Computed values

1. (La, W) co-doped monoclinic HfO2 (P21/c) with 6.25% La and 3.12% W on the cation sites, 0 GPa, Hf29La2WO64 quasirandom supercell, single configuration: r2SCAN+rVV10 mean Born dynamical charge of La 4.32 e, mean Born dynamical charge of Hf 5.17 e, mean Born dynamical charge of W 6.58 e, mean Born dynamical charge of O -2.58 e
2. tetragonal (P42/nmc) HfO2 with La on 6.25% of the cation sites and V on 6.25% of the cation sites, stress-free, one quasi-random Hf28La2V2O64 cell: r2SCAN+rVV10 (remark: the tetragonal cell is distorted, and is tetragonal only on average; the cell is held, and may deform if free) mean Born dynamical charge of La 4.31 e, mean Born dynamical charge of Hf 5.29 e, mean Born dynamical charge of V 4.85 e, mean Born dynamical charge of O -2.60 e